According to HSE06 on r2SCAN geometries, an O atom (neighbours In at 2.07 Å (which has 5 O), In at 2.09 Å (4 O), In at 2.17 Å (5 O); 2.3 Å from the defect) at an O vacancy (charge +1; the missing O was bonded to 3 In; nearest metals In at 1.8 Å, In at 2.0 Å, In at 2.2 Å, Zn at 3.2 Å and Zn at 3.4 Å) in low-density a-InGaZnO$_4$ (ρ = 4.75 g/cm³) (remark: a learned potential made the glass; this form is never the stable one in HSE06) has an integrated s spin density within the atom's PAW sphere of 0.006 electrons and a p-electron spin moment of the atom within its PAW sphere of 0.076 electrons.